{"compound": "reaction Ru(PhEt)(chd)* + O* → Ru(cyclo[CH2CHCHCHCHCH])(PhEt)* + OH* on Ru(10-15)", "system": "PhEt: ethylbenzene, chd: 1,3-cyclohexadiene", "method": "r²SCAN+rVV10//rev-vdW-DF2", "remark": "the same calculation in rev-vdW-DF2 missed its lab check; a bond is so stretched that an adsorbate may be little more than its pieces; the barrier may be far too high, as the path may not begin at the reactant's lowest pose", "activation barrier from the separately adsorbed reactants [eV]": 1.54}
{"compound": "wurtzite AlN with Y on 16.7% of the cation sites", "system": "(0001) film at 0% biaxial strain, one quasi-random Al40Y8N48 cell, uniform polarization reversal through the layered hexagonal structure", "method": "r²SCAN+rVV10", "remark": "not checked against measurements", "switching barrier [meV per formula unit]": 399.2, "energy of the reversed state relative to the start, with the dopants left in place [meV per formula unit]": 5.3}
{"compound": "a-InGaO (In:Ga = 1:2)", "system": "In atom (bonded to 5 O; 3.02 Å from the defect) at interstitial H (charge -1; as H on metal; nearest metals In at 1.8 Å, In at 2.0 Å, Ga at 2.8 Å, In at 3.0 Å and In at 3.6 Å)", "method": "LAK on r²SCAN geometries", "remark": "such values missed their lab check, which had only other elements; a learned potential made the glass; usually not the lowest form at this charge; includes a lasting rearrangement of the glass", "quadrupole coupling C_Q of ¹¹⁵In [MHz]": 157}
{"compound": "CH3NCH adsorbate on Rh(111)", "method": "rev-vdW-DF2", "remark": "this method missed its lab check", "formation energy (against CH4(g), NH3(g) and H2(g)) [eV]": 1.58}
{"compound": "the gas-phase reaction ZrPhCl3 → ZrCl3 + Ph", "method": "ωB97M(2)//PBE0-D3(BJ)", "remark": "not checked against measurements", "bond dissociation enthalpy at 298 K [kJ/mol]": 336.7}
{"compound": "gaseous Co(O)H⁻", "system": "quartet, anion of: hydridooxocobalt", "method": "ωB97X-D3(BJ)", "zero-point energy [eV]": 0.185}
{"compound": "Gd-doped polar orthorhombic ZrO2 (Pca2₁) with Gd on 6.25% of cation sites and charge-compensating vacancies on 1.56% of O sites", "system": "(001) film at -1% biaxial strain, one quasi-random Zr30Gd2O63 cell", "method": "r²SCAN+rVV10", "mean Bader charge of Gd [e]": 2.21, "mean Bader charge of Zr [e]": 2.68, "mean Bader charge of O [e]": -1.35}
{"compound": "inward H diffusion at Cu(111)", "system": "the most weakly bound atom of an adsorbed layer of 9.9 H atoms/nm² (5 per cell), with the others left on the surface, from its most stable site on the surface to that up to 2.15 Å deep", "method": "rev-vdW-DF2", "remark": "not checked against measurements; the saddle leads to a state with another adatom moved", "overall barrier (without zero-point energy) [eV]": 0.79, "zero-point correction to the barrier [eV]": 0.02, "rate prefactor (300 °C) [s⁻¹]": 8.7e+12}
{"compound": "gas-phase silylation MoH2Cp2 + SiH4 → MoH2(SiH3)Cp + CpH", "method": "ωB97M-V//ωB97X-D3(BJ)", "remark": "not checked against measurements; the saddle lies below the separated products; part of the path wasn't followed, so the barrier may be higher", "activation enthalpy at 298 K (from separated reactants, singlet path) [kJ/mol]": 173.3}
{"compound": "gaseous WO2I", "system": "name: iododioxotungsten", "method": "ωB97M-V//ωB97X-D3(BJ)", "remark": "spin-contaminated", "change in the anion's energy on relaxing from the neutral's geometry [eV]": -0.21}
{"compound": "entrance-channel complex of the gas-phase CuCl + CH3CH2I → Cu(C2H5)ClI oxidative addition", "system": "singlet", "method": "r²SCAN-D4//ωB97X-D3(BJ)", "remark": "not checked against measurements", "enthalpy at 298 K relative to the separated reactants [kJ/mol]": -141.0}
{"compound": "α-Al2O3", "space_group": "R-3c, rhombohedral", "system": "tantalum at the aluminum position (Ta_{Al}), in its lowest form at each charge", "method": "r2SCAN", "remark": "not checked against measurements", "relaxation volume (charge +1, Fermi level at the valence band top) [Å³]": 9.7, "relaxation volume (charge +1, Fermi level at the conduction band bottom) [Å³]": 17.6}
{"compound": "Ru2Mg3", "space_group": "P4_132, cubic", "system": "r2SCAN structure", "method": "PBEsol", "mean Fermi velocity [×10⁵ m/s]": 2.76}
{"compound": "gaseous GeCl3(OtBu)", "system": "name: (tert-butoxy)trichlorogermane", "method": "B2GP-PLYP-D3(BJ)//ωB97X-D3(BJ)", "remark": "not checked against measurements", "vertical ionization energy [eV]": 10.69, "vertical electron affinity [eV]": 0.08, "adiabatic electron affinity [eV]": 1.48, "anion vertical detachment energy [eV]": 3.22}
{"compound": "gaseous SO2Br2", "system": "name: dibromodioxosulfur", "method": "ωB97X-D3(BJ)", "zero-point energy [eV]": 0.318, "lowest harmonic wavenumber [cm-1]": 136, "highest harmonic wavenumber [cm-1]": 1470}
{"compound": "quartz (SiO2)", "space_group": "P3_221, trigonal", "system": "nitrogen at the oxygen position adjacent to magnesium at the silicon position (N_{O}–Mg_{Si}), charge +1, spin 1, about C1 symmetry", "method": "HSE06", "net spin on all the Mg atoms [electrons]": 0.00, "net spin on all the N atoms [electrons]": 1.37, "net spin on all the O atoms [electrons]": 0.56, "net spin on all the Si atoms [electrons]": 0.06}